Computed values

transition-state theory on r²SCAN+rVV10 run on amorphous SiO2 with a methylated surface, used as a model of SiOCH, having 2.8 Si-CH3 and 1.4 OH per square nanometer, reaction O-H* + Ru(EtCp)2 → O-Ru(EtCp)* + EtCpH (Ru(EtCp)2 = bis(ethylcyclopentadienyl)ruthenium) at a full inhibitor layer of pivalic acid (bound by tBuCOOH + OH* → C5H9O2* + H2O; 0.7 per nm²), 1.45 nm² supercell, gas pressure 10 Pa (remark: not checked against measurements; one patch of a glass that a learned potential made; the slab may have a lower form; with estimated vibrations) finished: decadic logarithm of the rate constant for release of the gaseous product from the surface in s⁻¹ at 250 °C = 6.7, log10 of the probability of reaction per gas-surface collision at 250 °C = -22.8
transition-state theory on r²SCAN+rVV10 run on amorphous Si3N4 surface with 4.3 NH2 nm⁻² and 4.3 NH nm⁻², reaction N-H* + RuCp2 → N-Ru(C5H5)* + CpH (RuCp2 = bis(cyclopentadienyl)ruthenium) at a full inhibitor layer of acetic acid (bound by AcOH + NH2* → C2H3O2* + NH3; 4.3 per nm²), 1.16 nm² supercell, gas pressure 10 Pa (remark: not checked against measurements; its edge-sharing tetrahedra may be unusually reactive; one patch of a glass that a learned potential made; the slab has a lower form; with estimated vibrations) finished: decadic logarithm of the rate constant for release of the gaseous product from the surface in s⁻¹ at 250 °C = 6.6, log10 of the probability of reaction per gas-surface collision at 250 °C = -29.2